DFT results

With r2SCAN+D3(BJ), we obtain for AsCl5 in P63/mmc a CBM effective mass of 0.46 m_0.
With PET-OMat-S (machine-learned potential), we obtain for ScVFe2C in P4/mmm (remark: without LO-TO splitting) a highest-frequency Γ mode without LO–TO splitting of 642 cm^-1.
Calculations on N4Sc2Zr3 in P-3m1, #164 with SevenNet-0 (machine-learned potential) yield a lowest q = 0 optical phonon frequency ν_opt (minus sign if imaginary) of 67.29 cm^-1.
With r2SCAN, we obtain for CHf3Mg in Pm-3m, #221 a density of 10.33 g/cm³, an average nearest-neighbour interatomic distance of 2.444 Å, an a-axis lattice constant of 4.513 Å and a mean distance between the hafnium site and the 2 closest atoms of 2.257 Å.
Calculations on Ag2Al3Zn3 in R32, #155 with r2SCAN yield a volume per atom of 15.8 Å³ per atom.
Calculations on C8H7AsO2 in P2_1, #4 with HSE06+D3(BJ) (remark: doubtful: it includes the strain energy of another functional's geometry) yield a heat of formation of -0.08 eV per atom.
Calculations on K2LiAg3V2O8 in P-4 (+2% biaxial strain in the (001) plane) with LC-ωPBE yield a calculated energy band gap of 8.37 eV.
With PBEsol, we obtain for Ag4Co in Ibam, #72 (+1.5% axial strain in the [100] direction) a volume per atom of 15.9 Å³ per atom.
With PBEsol+D3(BJ), we obtain for C4S6 in P2_1/c, #14 a calculated energy band gap of 1.55 eV.
With r2SCAN, we obtain for Sr3MoO6 in P21/c (-1% biaxial strain in the (100) plane) (remark: doubtful) a harmonic average of the effective mass of holes over crystal directions of 3.654 m_0.
With r2SCAN+D3(BJ), we obtain for InGa2Al3As6 in P3m1 a CBM effective mass of 0.16 m_0.
Calculations on Pb3CdSnTe5 in R3m (+0.8% biaxial strain in the (0001) plane) with SCAN yield a calculated energy band gap of 0.48 eV.
Calculations on Cr3Si-type Mo3Si (under uniaxial strain of -4.5% in the [001] direction, other dimensions fixed) with PBEsol (remark: doubtful) yield a DOS near EF (about ±0.2 eV) of 0.479 states/eV per atom.
With HSE12s, we obtain for V3Se4 in P-1 (+2.25% uniaxial strain along [100], other dimensions held) a magnetization M of 0.00 μB per atom.
Calculations on O6SbYZr in P312, #149 with TASK (remark: doubtful) yield a harmonic average of the effective mass of holes over crystal directions of 3.003 m_0.
Calculations on Sn2V in Fddd, #70 with rMS-RPBEl yield a calculated energy band gap of 0.00 eV.
Calculations on Ba3MoO9Y2 in P-3m1, #164 with HSE06 yield a heat of formation of -3.04 eV per atom.
Calculations on KLaO6Sn2 in I-42m, #121 with MACE-MPA-0 (machine-learned potential) yield a heat of formation of -2.24 eV per atom.
With SCAN+rVV10, we obtain for Co2Ag3Al3 in P4/mmm (at 10 GPa) a DOS near EF (about ±0.2 eV) of 0.325 states/eV per atom, a spin polarisation near the Fermi level of -9.91 % and a largest atomic spin magnetic moment of 1.114 μB.
Calculations on Mo4N4Zr in I4/m, #87 with PBEsol yield a heat of formation of -0.63 eV per atom.
Calculations on CrIrZn4 in C2/m, #12 with r2SCAN (remark: not the ground state) yield a magnetization M of 0.00 μB per atom.
Calculations on AgGa2Mg6 in P-62m, #189 with SevenNet-l3i5 (machine-learned potential) (remark: without LO-TO splitting) yield a highest-frequency Γ mode without LO–TO splitting of 231 cm^-1.
With r2SCAN, we obtain for CsBiS2 in R3m (remark: without LO-TO splitting) a highest-frequency Γ mode without LO–TO splitting of 252 cm^-1.
With rVV10, we obtain for C6N6O3 in P2_1, #4 (+0.75% biaxial strain parallel to (001)) (remark: doubtful) a harmonic average of the effective mass of holes over crystal directions of 4.753 m_0.